Simulation summary

We ran ωB97X-D3(BJ) on the transition state of the gas-phase ligand exchange Ir(acac)(CO)2 + Al(CH3)2Cl → IrCl(CO)2 + Al(acac)(CH3)2 (singlet path, step 2 of 2; acac: acetylacetonate) and found that its Al–O separation for the bond created by the reaction is 1.85 Å and its Mayer bond order of the Al–O bond formed in the reaction is 0.77.

When the gas-phase reaction Al(CH3CH(CH3)O)(CH3)2 + cyclo[NHSiH2NHSiH2] → Al(NHSiH2NHSiH2OCH(CH3)2)(CH3)2 (second reactant: a molecular model of a silazane ring of two Si; surface modeled: silicon nitride) is calculated with ωB97X-D3(BJ) (remark: the new group bends back onto the metal, which a surface may not allow; the bond is only partly broken in the product), the r(Al···O) in the product (cleaved bond) is 1.95 Å, the Mayer bond order of the broken Al-O bond in the product is 0.44, the length of the new aluminum–nitrogen bond in the reaction product is 1.84 Å, the Mayer bond order (MBO) of the newly formed Al–N bond in the product is 0.91, the length of the new silicon–oxygen bond in the reaction product is 1.71 Å and the Mayer bond order (MBO) of the newly formed Si–O bond in the product is 0.84.

When the gas-phase reaction Al(CH3CH(CH3)O)(CH3)2 + SiH(OSiH3)3 → Al(Si(OSiH3)3)(CH3)2 + CH3CH(CH3)OH (second reactant: a molecular model of a hydride; surface modeled: silica) is calculated with ωB97X-D3(BJ), the r(Al–O) of the reacting bond in the first reactant is 1.70 Å, the Al-O Mayer BO (reacting bond, reactant 1) is 1.14, the q$_{Hirshfeld}$(Al) in the first reactant is 0.61 e, the reacting H-Si bond distance in reactant 2 is 1.47 Å and the Mayer bond order (MBO) of the reactive H–Si bond in the second reactant is 0.97.

We ran ωB97X-D3(BJ) on the gas-phase reaction Al(CH3CH(CH3)O)(CH3)2 + HOSiH2OSiH2OH → Al(OSiH2OSiH2OH)(CH3)2 + CH3CH(CH3)OH (second reactant: a molecular model of a pair of neighbouring silanols; surface modeled: silica) and found that its r(Al–O) of the reacting bond in the first reactant is 1.70 Å, its Al-O Mayer BO (reacting bond, reactant 1) is 1.14, its q$_{Hirshfeld}$(Al) in the first reactant is 0.61 e, its H-O distance (shorter reacting bond in the second reactant) is 0.96 Å, its H-O Mayer bond order (shorter reacting bond in the second reactant) is 0.94 and its H-O distance (longer reacting bond in the second reactant) is 0.97 Å.

We ran ωB97X-D3(BJ) on an intermediate of the gas-phase ligand exchange Al(CH3CH(CH3)O)(CH3)2 + AlH3 → AlH(CH3)2 + AlH2(CH3CH(CH3)O) (singlet, with both the reactant and the product bonds) and found that its Al–O separation for the bond created by the reaction is 1.83 Å and its Mayer bond order of the Al–O bond formed in the reaction is 0.66.

We ran B3LYP-D4/C-PCM on Al(OH)F(H$_{2}$O)-OAl(OH)$_{2}$(H$_{2}$O) dissolved in water (before any attack on the bond shown by the dash, its lowest tautomer has a proton moved) and found that its distance between the central Al and the leaving O is 1.831 Å.

When an intermediate of the gas-phase ligand exchange Al(CH3CH(CH3)O)(CH3)2 + BH3 → AlH(CH3)2 + BH2OCH(CH3)2 (singlet, with both the reactant and the product bonds) is calculated with ωB97X-D3(BJ), the aluminum–oxygen distance for the bond that the reaction cleaves is 1.82 Å, the MBO(Al–O) for the bond broken during the reaction is 0.68, the boron–hydrogen distance for the bond that the reaction cleaves is 1.30 Å, the MBO(B–H) for the bond broken during the reaction is 0.60, the Al–H separation for the bond created by the reaction is 1.79 Å and the Mayer bond order of the Al–H bond formed in the reaction is 0.38.

We ran ωB97X-D3(BJ) on the gas-phase reaction Al(CH3)3 + B(OH)(OSiH3)2 → Al(OB(OSiH3)2)(CH3)2 + CH4 (second reactant: a molecular model of boron's hydroxyl; surface modeled: silica) (remark: the new group bends back onto the metal, which a surface may not allow) and found that its length of the newly formed Al–O bond in the first product is 1.73 Å, its MBO of the newly formed Al–O bond in product 1 is 1.00 and its Hirshfeld stockholder charge on the first product's aluminum atom is 0.57 e.

We ran ωB97X-D3(BJ) on the transition state of the gas-phase ligand exchange Ir(hfac)(CO)2 + AlH3 → IrH(CO)2 + AlH2(hfac) (singlet path, step 2 of 2; hfac: hexafluoroacetylacetonate) and found that its Al–O separation for the bond created by the reaction is 1.88 Å and its Mayer bond order of the Al–O bond formed in the reaction is 0.77.

We ran B3LYP-D4/C-PCM on the second transition state in the aqueous cleavage of the Al-O bond of Al(OH)2(H2O)-OSi(OH)3 (a cluster model of a silicate of Al) by two HF (3 further explicit waters, etchant at 1 mol/L, its parts already together, a path on which the metal first binds the new group; at this point: Al-F forms) and found that its distance between the central Al and the leaving O is 1.757 Å, its magnitude of the imaginary frequency ν‡ is 145 1/cm, its internuclear distance of the nascent Al–F bond is 2.592 Å and its forming bond–leaving group bond angle is 87 degrees.

We ran ωB97X-D3(BJ) on the transition state of the gas-phase ligand exchange Cu(acac)2 + AlH(CH3)2 → CuH(acac) + Al(acac)(CH3)2 (doublet path, step 1 of 2; acac: acetylacetonate) and found that its Al–O separation for the bond created by the reaction is 1.90 Å and its Mayer bond order of the Al–O bond formed in the reaction is 0.50.

When the second transition state in the aqueous cleavage of the Al-O bond of AlF2(H2O)-OAl(OH)2(H2O) (a cluster model of Al2O3) by H2O2 (keeping its O-O bond) (3 further explicit waters, etchant at 1 mol/L, a path on which the metal first binds the new group; at this point: 2 H transfers) is calculated with B3LYP-D4/C-PCM, the distance between the central Al and the leaving O is 1.838 Å and the magnitude of the imaginary frequency ν‡ is 595 1/cm.